| compound | symmetry | method | Ca 3d partial density of states at the Fermi level per eV per Ca atom | Eu 5d partial density of states at the Fermi level per eV per Eu atom | Eu 4f partial density of states at the Fermi level per eV per Eu atom | Rh 4d partial density of states at the Fermi level per eV per Rh atom | Sn 5s partial density of states at the Fermi level per eV per Sn atom | Sn 5p partial density of states at the Fermi level per eV per Sn atom |
|---|---|---|---|---|---|---|---|---|
| intermetallic CaEuRh2Sn4 | Amm2, No. 38 | DFT (r2SCAN) | 0.25 | 0.38 | 0.83 | 0.40 | 0.056 | 0.28 |